Calculated properties

the reaction H2* → 2 H* on Ir(211) precovered with 2.2 acac per nm², 1.82 nm² cell, acac: acetylacetonate by r²SCAN+rVV10//rev-vdW-DF2 (remark: the same calculation in rev-vdW-DF2 missed its lab check on clean surfaces' barriers; the saddle is mainly another motion than the bond's breaking; the clean surface's value is doubtful; the clean surface's cell may differ in width) -> energy of the transition state less that on the clean surface, both relative to the gas 0.05 eV
surface-hydroxylated m-HfO2(-111) (2.3 OH_t and 2.3 OH_br per nm²), intact adsorbed GeCl4, adsorbed at a surface density of 0.76 × 10¹⁴ per cm² by r²SCAN on r²SCAN+rVV10 geometries (remark: at best metastable, as a reacted form is lower) -> shift of the vacuum level by the adsorbate (relative to the adsorbate-free surface) 0.88 eV
reaction Co(acac)2(g) + 6 HCOOH(g) → Co(s) + 16 CO(g) + 13 H2(g), acac: acetylacetonate by rev-vdW-DF2 (remark: this method missed its lab check, putting depositions too far uphill) -> electronic reaction energy 20.84 eV, reaction free energy with each gas at 1 bar (200 °C) 2.65 eV, reaction free energy with each gas at 1 bar (300 °C) -0.41 eV, reaction free energy with each gas at 1 bar (400 °C) -3.49 eV
N dopant at the O site of amorphous Ga-Zn-O with cation ratio Ga:Zn = 2:1 by HISS (remark: a learned potential made the glass; not checked against measurements, and a related check on crystals missed; a single hole may be bound too weakly) -> standard deviation over sites of the transition level (+1/0) 0.29 eV, standard deviation over sites of the transition level (0/-1) 0.41 eV, standard deviation over sites of the transition level above valence band (+1/0) 0.28 eV, standard deviation over sites of the transition level above valence band (0/-1) 0.50 eV
HfO4Zr (Pc, no. 7), C-Sr pair (C_O–Sr_Hf), polar orthorhombic phase, Hf and Zr in alternate (001) planes, charge -1, spin 1/2, on the O site with 2 Hf and 1 Zr at a mean 2.11 Å, about C1 symmetry, nucleus: C with 1 O at 1.45 Å, 1 Zr at 2.17 Å, 2 Hf at 2.17 to 2.86 Å and 1 Sr at 2.61 Å, part of the defect and with the most spin by DFT-HSE06 -> isotropic ¹³C hyperfine coupling a 66.5 MHz, axial ¹³C hyperfine coupling b (A∥ = a + 2b) 64.3 MHz, net spin on the atom (in its Voronoi cell) 0.704 electrons, net s spin on the atom (in its PAW sphere) 0.021 electrons, net p spin on the atom (in its PAW sphere) 0.348 electrons
interstitial-type O defect near the boundary of non-crystalline Al2O3 on non-crystalline SiO2, 0.9 Å deep in the amorphous Al2O3 measured from interface #2, number of Al bonds 4 for charge +2 e and 4 for charge -2 e by DFT-HSE06 (remark: one site in one model; a metastable level; the defect moves or rebonds away from this site; a charge may be bound only by the small cell; this method missed its lab check) -> transition level above valence band of amorphous SiO2 (-1/-2) 1.63 eV, transition level below conduction band of amorphous SiO2 (-1/-2) 5.84 eV
a 6-atom In cluster on monolayer MoSe2, lowest flat-lying form by r²SCAN+rVV10 -> shortest In-In distance within the cluster 2.98 Å, shortest distance to a surface Se atom 2.81 Å, net Bader charge on the cluster 0.79 e, net Hirshfeld spin moment on the cluster 0.0 μB, adhesion energy against the free cluster frozen in this shape (positive if bound) 2.60 eV
GaN, Nb-on-Ga substitution (Nb_Ga), charge 0, spin 1, about C3v symmetry, nucleus: Ga with 4 N at 1.93 to 1.95 Å, 3.24 Å from the atom with the most spin, mean of 6 alike by r²SCAN on HSE06 geometries (remark: the isotropic part lacks core polarization; in a test radical the isotropic part was over 25% off the all-electron value) -> isotropic ⁶⁹Ga hyperfine coupling a 63.0 MHz, axial ⁶⁹Ga hyperfine coupling b (A∥ = a + 2b) 1.83 MHz
amorphous In-Ga-Zn oxide (In:Ga:Zn = 2:1:1), Ga atom (neighbours O at 1.80, 1.83, 1.86 and 1.87 Å; nearest metal Zn at 3.13 Å; 2.27 Å from the defect) at interstitial H (charge +1; as a hydroxyl; nearest metals Ga at 2.3 Å, In at 2.6 Å, In at 2.8 Å, Ga at 3.1 Å and In at 3.2 Å) by DFT-r2SCAN (remark: such values missed their lab check; a learned potential made the glass; includes a lasting rearrangement of the glass) -> quadrupole coupling C_Q of ⁷¹Ga 15.0 MHz, field-gradient asymmetry η 0.04
Ge-H bond cleavage of cluster GeH2(SiH3)-H (SiGe model) by HF2⁻(aq) with NH4⁺(aq), direct reaction with 1 M pre-associated etchant without forming an adduct, 3 extra explicit solvent waters by PBE0-D3(BJ)/SMD//B3LYP-D4 (remark: this method missed its lab check) -> Gibbs energy of the reactant complex relative to the separated reactants (25 °C) 27.3 kJ/mol, Gibbs energy of the transition state relative to the separated reactants (Ge-F forms, Ge-H breaks and H transfer, 25 °C) 127.4 kJ/mol, Gibbs energy of the product complex relative to the separated reactants (25 °C) 31.6 kJ/mol
A-La2O3, Al-N pair (Al_La–N_O), charge -1, on the O site with 4 La at 2.37 to 2.45 Å, atom: N with 1 Al at 1.86 Å and 3 La at 2.42 to 2.51 Å, part of the defect by r²SCAN ΔSCF (remark: such values missed their lab check) -> core-level N 1s binding-energy shift (relative to N on O's site at charge -1) 0.21 eV, initial-state part of the N 1s shift (relative to N on O's site at charge -1) 0.05 eV, final-state (screening) part of the N 1s shift (relative to N on O's site at charge -1) 0.16 eV
thermal ALD of RuAl on Al/Ru-terminated RuAl(110) from Ru(EtCp)2, then AlH3(N(CH3)3), doses: 10 Pa for 2 s then 100 Pa for 10 s, with 5 s purges by a mean-field microkinetic model on RPBE//rev-vdW-DF2 (worse than guessing on published processes) (remark: this model missed its lab check; the model has no sink for the precursor's carbon, so any that stays limits growth; the cycles deposit an excess of the co-reactant's metal; the co-reactant alone keeps depositing its own metal) -> net Al growth per cycle (100 °C) 1500 atoms/nm², net Ru growth per cycle (100 °C) 0.00 atoms/nm²
inward diffusion of P at the Ru(10-10) surface, 1.4 P atoms/nm², from its most stable site on the surface to that 2.15 to 4.3 Å deep by BEEF-vdW on rescaled rev-vdW-DF2 geometries (remark: not checked against measurements; the saddle leads to a state with a displaced host atom) -> overall barrier (without zero-point energy) 5.12 eV
α-Al2O3 (R-3c), F on O's site next to a vacancy of O, net spin 0 μB at charge +1 and 1 μB at charge 0, in a metastable form at charge +1 by HISS -> mass-weighted displacement ΔQ between the charge states (+1/0) 2.92 amu^½ Å, largest displacement of an atom between the charge states (+1/0) 0.42 Å
NTa (Fm-3m, no. 225), (100) surface, 3.11 × 6.22 Å² cell, 15.4 Å slab cleaved along a stepped path by DFT-r2SCAN (remark: in r2SCAN the structure is unstable, or nearly so, even before it's strained; may depend on the slab's thickness; r2SCAN probably overstates the clean faces' magnetism; the clean faces are a reconstruction, which may need heat to form; the slab has begun to turn into another phase) -> work function (the lower of its 2 distinct values) 2.8 eV, work function (the higher of its 2 distinct values) 5.2 eV
reaction CuI* → Cu* + I* on Al/Cu-terminated η2-CuAl(001) (axes b < c < a) by RPBE//rev-vdW-DF2 (remark: the saddle has no imaginary mode on a rigid slab) -> activation barrier from the adsorbed reactant 0.45 eV, energy of the transition state relative to the gas-phase reactant -2.13 eV